amorphous In-Ga-Zn oxide (In:Ga:Zn = 1:1:2), O atom (bonded to 1 In and 3 Zn; 3.36 Å from the defect) at interstitial H (charge +1; as a hydroxyl; nearest metals Zn at 2.4 Å, Zn at 2.4 Å, Zn at 2.5 Å, In at 2.7 Å and Zn at 2.8 Å)
functional: DFT-r2SCAN
remark: not checked against measurements; a learned potential made the glass; includes a lasting rearrangement of the glass; without the cell's charged background, about 0.2 eV higher per unit of positive charge; with the core hole its sign may differ
initial-state O 1s core-level binding energy shift relative to the O average in the defect-free film: -0.05 eV
initial-state chemical shift of the O 1s XPS binding energy from the same atom's defect-free value: -0.35 eV

a-InGaZnO (In:Ga:Zn = 2:3:1), O atom (bonded to 1 In, 2 Ga and 1 Zn; to 1 In and 2 Ga without the defect; 2.64 Å from the defect) at interstitial H (charge -1; as H on metal; nearest metals Ga at 1.7 Å, Zn at 1.7 Å, Ga at 2.5 Å, In at 3.5 Å and In at 3.6 Å)
functional: DFT-r2SCAN
remark: not checked against measurements; a learned potential made the glass; usually not the lowest form at this charge; includes a lasting rearrangement of the glass; without the cell's charged background, about 0.2 eV higher per unit of positive charge; with the core hole its sign may differ
initial-state O 1s core-level binding energy shift relative to the O average in the defect-free film: 0.01 eV
initial-state chemical shift of the O 1s XPS binding energy from the same atom's defect-free value: 0.57 eV

amorphous oxide of In and Zn in the atomic ratio 5:1, O atom (bonded to 3 In and 1 Zn; 2.96 Å from the defect) at an O vacancy with one H 2.8 Å away (charge -1; as H on metal; the missing O was bonded to 3 In; the metals nearest to the vacant site are In at 1.5 Å, In at 1.9 Å, In at 2.3 Å, In at 2.8 Å and In at 3.4 Å)
functional: DFT-r2SCAN
remark: not checked against measurements; a learned potential made the glass; metals trap two of the electrons, and in HSE06 such forms are almost never as stable as charge +1; without the cell's charged background, about 0.2 eV higher per unit of positive charge; with the core hole its sign may differ
initial-state O 1s core-level binding energy shift relative to the O average in the defect-free film: -0.05 eV
initial-state chemical shift of the O 1s XPS binding energy from the same atom's defect-free value: -0.02 eV

a-InGaZnO (In:Ga:Zn = 1:2:1), O atom (bonded to 4 In; 2.85 Å from the defect) at an O vacancy holding one H (charge -1; as H on metal; the missing O was bonded to 2 In, 1 Ga and 1 Zn; nearest metals Zn at 1.9 Å, In at 2.3 Å, In at 2.3 Å, Ga at 2.5 Å and In at 3.4 Å)
functional: DFT-r2SCAN
remark: not checked against measurements; a learned potential made the glass; it may ionize in a larger cell; metals trap two of the electrons, and in HSE06 such forms are almost never as stable as charge +1; without the cell's charged background, about 0.2 eV higher per unit of positive charge; with the core hole its sign may differ
initial-state O 1s core-level binding energy shift relative to the O average in the defect-free film: 0.11 eV
initial-state chemical shift of the O 1s XPS binding energy from the same atom's defect-free value: 0.10 eV

amorphous oxide of In and Zn in the atomic ratio 1:1, O atom (bonded to 2 In and 2 Zn; 2.55 Å from the defect) at an O vacancy (charge +2; the missing O was bonded to 4 In; nearest metals In at 2.2 Å, In at 2.3 Å, In at 2.4 Å, In at 2.8 Å and Zn at 3.2 Å)
functional: DFT-r2SCAN
remark: not checked against measurements; a learned potential made the glass; without the cell's charged background, about 0.2 eV higher per unit of positive charge; with the core hole its sign may differ
initial-state O 1s core-level binding energy shift relative to the O average in the defect-free film: -0.13 eV
initial-state chemical shift of the O 1s XPS binding energy from the same atom's defect-free value: 0.37 eV

amorphous Ga-Zn oxide (Ga:Zn = 1:2), O atom (bonded to 1 Ga and 3 Zn; to 1 Ga and 2 Zn without the defect; 3.91 Å from the defect) at an O vacancy (charge +2; the missing O was bonded to 1 Ga and 2 Zn; nearest metals Zn at 1.9 Å, Ga at 2.2 Å, Zn at 2.6 Å, Ga at 3.2 Å and Ga at 3.9 Å)
functional: DFT-r2SCAN
remark: not checked against measurements; a learned potential made the glass; includes a lasting rearrangement of the glass; without the cell's charged background, about 0.2 eV higher per unit of positive charge; with the core hole its sign may differ
initial-state O 1s core-level binding energy shift relative to the O average in the defect-free film: 0.04 eV
initial-state chemical shift of the O 1s XPS binding energy from the same atom's defect-free value: 0.15 eV

a-InGaZnO (In:Ga:Zn = 2:1:3), O atom (bonded to 1 In and 2 Zn; 3.27 Å from the defect) at an O vacancy holding two H (charge +2; as one H on metal and a hydroxyl; the missing O was bonded to 3 In and 1 Zn; nearest metals In at 2.1 Å, In at 2.1 Å, Zn at 2.5 Å, In at 2.6 Å and Zn at 3.2 Å)
functional: DFT-r2SCAN
remark: not checked against measurements; a learned potential made the glass; without the cell's charged background, about 0.2 eV higher per unit of positive charge; with the core hole its sign may differ
initial-state O 1s core-level binding energy shift relative to the O average in the defect-free film: -0.20 eV
initial-state chemical shift of the O 1s XPS binding energy from the same atom's defect-free value: 0.21 eV

amorphous oxide of In and Ga in the atomic ratio 3:1, O atom (neighbours In at 2.06 Å (which has 6 O), In at 2.11 Å (6 O), In at 2.13 Å (6 O); 3.42 Å from the defect) at an O vacancy with one H 2.3 Å away (charge -1; as H on metal; the missing O was bonded to 3 In; the metals nearest to the vacant site are In at 1.3 Å, In at 2.0 Å, In at 2.5 Å, In at 3.7 Å and In at 3.8 Å)
functional: DFT-r2SCAN
remark: not checked against measurements; a learned potential made the glass; the structure isn't a minimum in HSE06; it may ionize in a larger cell; metals trap two of the electrons, and in HSE06 such forms are almost never as stable as charge +1; without the cell's charged background, about 0.2 eV higher per unit of positive charge; with the core hole its sign may differ
initial-state O 1s core-level binding energy shift relative to the O average in the defect-free film: -0.63 eV
initial-state chemical shift of the O 1s XPS binding energy from the same atom's defect-free value: -0.41 eV

amorphous Ga-Zn oxide (Ga:Zn = 5:1), O atom (bonded to 3 Ga; 3.93 Å from the defect) at interstitial H (charge -1; as a hydroxyl; nearest metals Ga at 2.4 Å, Ga at 2.6 Å, Zn at 2.6 Å, Ga at 2.7 Å and Zn at 2.9 Å)
functional: DFT-r2SCAN
remark: not checked against measurements; a learned potential made the glass; metals trap two of the electrons; includes a lasting rearrangement of the glass; without the cell's charged background, about 0.2 eV higher per unit of positive charge; with the core hole its sign may differ
initial-state O 1s core-level binding energy shift relative to the O average in the defect-free film: -0.01 eV
initial-state chemical shift of the O 1s XPS binding energy from the same atom's defect-free value: 0.06 eV

amorphous In-Ga-Zn oxide (In:Ga:Zn = 2:2:1), interstitial H (charge +1)
functional: DFT-r2SCAN
remark: not checked against measurements; a learned potential made the glass; without the cell's charged background, about 0.2 eV higher per unit of positive charge; with the core hole its sign may differ; some sites include a lasting rearrangement of the glass
initial-state ΔEB(O 1s) (mean for non-hydroxyl O within 4 Å of the defect, referenced to the same atoms in the defect-free cell, averaged over 33 sites): 0.09 eV
initial-state chemical shift of the O 1s binding energy (average for O up to 4 Å from the defect, OH groups excluded, relative to their own defect-free values, lower end of the range over 33 sites): -0.10 eV
maximum over 33 defect sites of the mean initial-state O 1s core-level binding-energy shift of non-hydroxyl O atoms within 4 Å of the defect, relative to the same atoms without the defect: 0.24 eV

amorphous oxide of In and Ga in the atomic ratio 1:5, O atom (bonded to 1 In and 2 Ga; 2.96 Å from the defect) at an O vacancy (charge 0; the missing O was bonded to 4 Ga; nearest metals Ga at 1.9 Å, Ga at 1.9 Å, Ga at 2.4 Å, Ga at 2.8 Å and Ga at 3.1 Å)
functional: DFT-r2SCAN
remark: not checked against measurements; a learned potential made the glass; includes a lasting rearrangement of the glass; with the core hole its sign may differ
initial-state O 1s core-level binding energy shift relative to the O average in the defect-free film: 0.21 eV
initial-state chemical shift of the O 1s XPS binding energy from the same atom's defect-free value: -0.06 eV

amorphous oxide of Ga and Zn in the atomic ratio 2:1, O atom (bonded to 2 Ga and 1 Zn; 3.15 Å from the defect) at an O vacancy holding one H (charge +1; as H on metal; the missing O was bonded to 2 Ga and 1 Zn; nearest metals Ga at 1.7 Å, Zn at 1.8 Å, Ga at 3.0 Å, Zn at 3.3 Å and Ga at 3.5 Å)
functional: DFT-r2SCAN
remark: not checked against measurements; a learned potential made the glass; without the cell's charged background, about 0.2 eV higher per unit of positive charge; with the core hole its sign may differ
initial-state O 1s core-level binding energy shift relative to the O average in the defect-free film: -0.17 eV
initial-state chemical shift of the O 1s XPS binding energy from the same atom's defect-free value: 0.08 eV

amorphous oxide of Ga and Zn in the atomic ratio 1:5, O atom (bonded to 4 Zn; 3.47 Å from the defect) at interstitial H (charge -1; as a hydroxyl; nearest metals Zn at 2.3 Å, Zn at 2.3 Å, Zn at 2.4 Å, Zn at 2.4 Å and Zn at 2.5 Å)
functional: DFT-r2SCAN
remark: not checked against measurements; a learned potential made the glass; it may ionize in a larger cell; metals trap two of the electrons, and in HSE06 such forms are almost never as stable as charge +1; includes a lasting rearrangement of the glass; without the cell's charged background, about 0.2 eV higher per unit of positive charge; with the core hole its sign may differ
initial-state O 1s core-level binding energy shift relative to the O average in the defect-free film: 0.00 eV
initial-state chemical shift of the O 1s XPS binding energy from the same atom's defect-free value: -0.38 eV

underdense amorphous InGaZnO4 of density 4.75 g/cm³, O atom (bonded to 2 In, 1 Ga and 1 Zn; 3.53 Å from the defect) at two interstitial H from a split H2 (charge 0; as one H on metal and a hydroxyl; the metals nearest to either H are Zn at 1.9 Å, In at 1.9 Å, Ga at 2.4 Å, In at 2.5 Å and Zn at 3.2 Å)
functional: DFT-r2SCAN
remark: not checked against measurements; a learned potential made the glass; with the core hole its sign may differ
initial-state O 1s core-level binding energy shift relative to the O average in the defect-free film: 0.46 eV
initial-state chemical shift of the O 1s XPS binding energy from the same atom's defect-free value: 0.14 eV

amorphous In-Ga-Zn oxide (In:Ga:Zn = 5:1:3), O atom (bonded to 2 In and 1 Ga; 3.73 Å from the defect) at interstitial H (charge -1; as H on metal; nearest metals Zn at 1.7 Å, In at 1.9 Å, In at 2.7 Å, In at 3.3 Å and Ga at 3.3 Å)
functional: DFT-r2SCAN
remark: not checked against measurements; a learned potential made the glass; usually not the lowest form at this charge; without the cell's charged background, about 0.2 eV higher per unit of positive charge; with the core hole its sign may differ
initial-state O 1s core-level binding energy shift relative to the O average in the defect-free film: -0.53 eV
initial-state chemical shift of the O 1s XPS binding energy from the same atom's defect-free value: -0.09 eV

amorphous In2O3 (a-In2O3), O atom (bonded to 4 In; 2.75 Å from the defect) at an O vacancy with one H 2.5 Å away (charge -1; as H on metal; the missing O was bonded to 3 In; the metals nearest to the vacant site are In at 1.7 Å, In at 2.0 Å, In at 2.5 Å, In at 3.3 Å and In at 4.0 Å)
functional: DFT-r2SCAN
remark: not checked against measurements; a learned potential made the glass; it may ionize in a larger cell; metals trap two of the electrons, and in HSE06 such forms are almost never as stable as charge +1; without the cell's charged background, about 0.2 eV higher per unit of positive charge; with the core hole its sign may differ
initial-state O 1s core-level binding energy shift relative to the O average in the defect-free film: -0.01 eV
initial-state chemical shift of the O 1s XPS binding energy from the same atom's defect-free value: 0.35 eV

amorphous oxide of In and Zn in the atomic ratio 1:2, O atom (bonded to 1 In and 2 Zn; 3.54 Å from the defect) at an O vacancy (charge 0; the missing O was bonded to 1 In and 3 Zn; nearest metals Zn at 1.5 Å, Zn at 1.7 Å, Zn at 1.8 Å, In at 2.8 Å and In at 2.9 Å)
functional: DFT-r2SCAN
remark: not checked against measurements; a learned potential made the glass; with the core hole its sign may differ
initial-state O 1s core-level binding energy shift relative to the O average in the defect-free film: -0.44 eV
initial-state chemical shift of the O 1s XPS binding energy from the same atom's defect-free value: -0.08 eV

amorphous oxide of In and Ga in the atomic ratio 2:1, O atom (bonded to 3 In and 1 Ga; 2.35 Å from the defect) at an O vacancy holding two H (charge +2; as one H on metal and a hydroxyl; the missing O was bonded to 1 In and 2 Ga; nearest metals Ga at 2.0 Å, Ga at 2.1 Å, In at 2.4 Å, In at 3.0 Å and Ga at 3.7 Å)
functional: DFT-r2SCAN
remark: not checked against measurements; a learned potential made the glass; without the cell's charged background, about 0.2 eV higher per unit of positive charge; with the core hole its sign may differ
initial-state O 1s core-level binding energy shift relative to the O average in the defect-free film: 0.51 eV
initial-state chemical shift of the O 1s XPS binding energy from the same atom's defect-free value: 0.56 eV

amorphous In-Ga-Zn oxide (In:Ga:Zn = 3:2:1), O atom (bonded to 3 In; 3.84 Å from the defect) at interstitial H (charge -1; as H on metal; nearest metals In at 1.8 Å, In at 1.9 Å, In at 2.7 Å, In at 3.0 Å and Zn at 3.2 Å)
functional: DFT-r2SCAN
remark: not checked against measurements; a learned potential made the glass; usually not the lowest form at this charge; without the cell's charged background, about 0.2 eV higher per unit of positive charge; with the core hole its sign may differ
initial-state O 1s core-level binding energy shift relative to the O average in the defect-free film: -0.01 eV
initial-state chemical shift of the O 1s XPS binding energy from the same atom's defect-free value: 0.08 eV

a-InGaZnO (In:Ga:Zn = 4:1:1), O atom (bonded to 4 In; 2.80 Å from the defect) at an O vacancy holding two H (charge 0; as two H on metals; the missing O was bonded to 4 In; nearest metals In at 2.1 Å, In at 2.2 Å, In at 2.3 Å, In at 2.4 Å and Ga at 3.2 Å)
functional: DFT-r2SCAN
remark: not checked against measurements; a learned potential made the glass; with the core hole its sign may differ
initial-state O 1s core-level binding energy shift relative to the O average in the defect-free film: 0.03 eV
initial-state chemical shift of the O 1s XPS binding energy from the same atom's defect-free value: -0.14 eV

amorphous oxide of Ga and Zn in the atomic ratio 1:1, O atom (bonded to 1 Ga and 3 Zn; 3.47 Å from the defect) at an O vacancy holding one H (charge +1; as H on metal; the missing O was bonded to 1 Ga and 3 Zn; nearest metals Zn at 2.0 Å, Zn at 2.0 Å, Ga at 2.1 Å, Zn at 2.1 Å and Ga at 3.2 Å)
functional: DFT-r2SCAN
remark: not checked against measurements; a learned potential made the glass; without the cell's charged background, about 0.2 eV higher per unit of positive charge; with the core hole its sign may differ
initial-state O 1s core-level binding energy shift relative to the O average in the defect-free film: -0.52 eV
initial-state chemical shift of the O 1s XPS binding energy from the same atom's defect-free value: -0.19 eV

a-InGaZnO (In:Ga:Zn = 1:1:4), O atom (bonded to 1 In, 1 Ga and 1 Zn; 2.64 Å from the defect) at an O vacancy holding two H (charge 0; as two H on metals; the missing O was bonded to 2 In and 2 Zn; nearest metals In at 2.0 Å, Zn at 2.1 Å, Zn at 2.2 Å, In at 2.9 Å and Ga at 3.1 Å)
functional: DFT-r2SCAN
remark: not checked against measurements; a learned potential made the glass; with the core hole its sign may differ
initial-state O 1s core-level binding energy shift relative to the O average in the defect-free film: -0.11 eV
initial-state chemical shift of the O 1s XPS binding energy from the same atom's defect-free value: 0.25 eV

amorphous oxide of In and Zn in the atomic ratio 1:5, O atom (bonded to 2 In and 2 Zn; 2.87 Å from the defect) at an O vacancy holding one H (charge -1; as H on metal; the missing O was bonded to 2 In and 2 Zn; nearest metals Zn at 1.8 Å, In at 2.3 Å, In at 2.4 Å, Zn at 2.7 Å and Zn at 3.6 Å)
functional: DFT-r2SCAN
remark: not checked against measurements; a learned potential made the glass; it may ionize in a larger cell; metals trap two of the electrons, and in HSE06 such forms are almost never as stable as charge +1; without the cell's charged background, about 0.2 eV higher per unit of positive charge; with the core hole its sign may differ
initial-state O 1s core-level binding energy shift relative to the O average in the defect-free film: 0.49 eV
initial-state chemical shift of the O 1s XPS binding energy from the same atom's defect-free value: -0.17 eV

a-InGaZnO (In:Ga:Zn = 4:2:3), O atom (bonded to 3 In and 1 Zn; 2.86 Å from the defect) at an O vacancy (charge 0; the missing O was bonded to 1 In, 1 Ga and 1 Zn; nearest metals Ga at 1.7 Å, Zn at 1.9 Å, In at 2.4 Å, Zn at 3.0 Å and Zn at 3.5 Å)
functional: DFT-r2SCAN
remark: not checked against measurements; a learned potential made the glass; with the core hole its sign may differ
initial-state O 1s core-level binding energy shift relative to the O average in the defect-free film: 0.48 eV
initial-state chemical shift of the O 1s XPS binding energy from the same atom's defect-free value: 0.06 eV